Simulation summary

formula  symmetry  system  method  calculated band gap [eV]  expt.
CdAl4As4Se(11-20) surface  R3m  6.1 Å thick  N12-SX  1.0  -
SnC2Si5  P-42m  -  PBEsol  0.0  -
ZrPd2In  Fm-3m  (110) surface, 4.6 Å film  HSE06  0.0  bulk ZrPd2In (Heusler, Fm-3m): band gap = 0 eV (a metal, no gap)
GaGeSe  R-3m  free-standing 2D crystal, 2-layer stack  PBEsol+D3(BJ)  0.4  -
CuAl3(11-20) surface  R-3m  5.6 Å thick  r2SCAN  0.0  -
Ga2TeSe2  P1  -  r2SCAN  1.6  -
Ca2Rh  I4/mcm  (100) surface, 10.4 Å film  r2SCAN  0.0  -
ZrTi3V6Ir2  R3m  -  r2SCAN  0.0  -
Lu2Pt  Pnma  (010) surface, 4.6 Å film  HSE06  0.0  -
Ir2Cu2SO5  Cm  -  HSE06  0.0  -
Mg2Ga4SnGeN8  Amm2  -  HSE06  2.0  -
Y5Ag(110) surface  P4/mmm  10.0 Å thick  BLYP  0.0  -
Gd2Si2O7  P21/c  (010) surface, 16.5 Å film  HISS  6.3  -
K2PbSn2Se4  C2/m  -  MS1  0.8  -
ZrNiGe  P63mc  -  MGGAC  0.0  -
MnAl5  P6322  -  LDA  0.0  -